| formula | symmetry | functional | mean hole effective mass m_h* [m0] |
|---|---|---|---|
| Li2PbF6 (lithium hexafluoroplumbate) | P-31m | r2SCAN+rVV10, averaged at 300 K | 7.77 |
| dolomite-type barium titanium borate | - | r2SCAN+rVV10, averaged at 300 K | 2.38 |
| HfO4Sn | Cmmm | r2SCAN+rVV10, averaged at 300 K | 1.81 |
| B2HgO6Pb | R-3 | r2SCAN+rVV10, averaged at 300 K | 1.63 |
| CdCl2 (cadmium chloride) | Pnnm | r2SCAN+D4, averaged at 300 K | 1.60 |
| Al2B2CaO7 | R32 | r2SCAN+rVV10, averaged at 300 K | 7.28 |
| AlAsO4 (aluminum arsenate) | R32 | r2SCAN+rVV10, averaged at 300 K | 23.79 |
| BiCl2O2Y | P4/nmm | r2SCAN+D4, averaged at 300 K | 1.08 |